Simulation summary

rutile TiO2 in P42/mnm | GGA-PBE (remark: doubtful) | mean electron mass: 0.87 m_e; vs experiment: TiO2 (anatase, I41/amd): electron mass 1 m_e (approximate)
calcite lutetium borate, +2% biaxial strain in the (0001) plane, other dimensions held | r²SCAN+D3(BJ) | mean electron mass: 0.45 m_e
O3-NaCoO2 in R-3m, at 5 GPa | LDA (VWN) | mean electron mass: 1.07 m_e
Ga2Al2P3As in Amm2, no. 38 | PBEsol+D3(BJ) (remark: doubtful: the result may have an error that comes from the set-up or the analysis) | mean electron mass: 0.36 m_e
magnesium cadmium mercury telluride (Mg2CdHgTe4) in Cm, no. 8, -1.5% biaxial strain in the (001) plane | RPBE | mean electron mass: 0.11 m_e
In2Al5AsSb4P2 in Cm, no. 8, +1% uniaxial strain along [100] | r²SCAN (remark: doubtful) | mean electron mass: 0.16 m_e
strontium titanium tin oxide (Sr2TiSnO6) in P4/mmm, no. 123, on the lattice of Ba2TiSnO6 | GGA-PBEsol (remark: doubtful) | mean electron mass: 0.67 m_e
Co2Cl3I3 in Amm2, no. 38 | GGA-PBE (remark: doubtful) | mean electron mass: 1.51 m_e
Na2CdF2Cl2 in P4/mmm, no. 123 | DFT-LDA | mean electron mass: 0.44 m_e
barium strontium zirconium oxide (BaSrZr2O6) in P4/mmm, no. 123 | GGA-PBEsol | mean electron mass: 0.49 m_e
magnesium zinc cadmium selenide (Mg3Zn2CdSe6) in P31m, no. 157 | GGA-PBEsol | mean electron mass: 0.12 m_e
beta-lithium aluminum hydride, +2% uniaxial strain along [001], other dimensions held | PBE+D3(BJ) | mean electron mass: 0.51 m_e